Formula & Symmetry & System & Theory & Result \\
\hline
Al$_3$Co$_4$Si & P4/mmm & - & PBEsol & B$_0$ 201 GPa \\
Ti$_3$SrO$_7$ & P2$_1$/m & uniaxial [100] strain of -1% & rigid-ion Morse (force field) & V/N 13 Å³/atom \\
Ir$_5$Cr & Cmmm & parallel spin configuration & MS-PBEl & V/N 14 Å³/atom \\
Cu$_3$CrTe$_4$ & P$\bar{4}$3m & - & PBEsol & net magnetic moment μ 0.1 μB per atom \\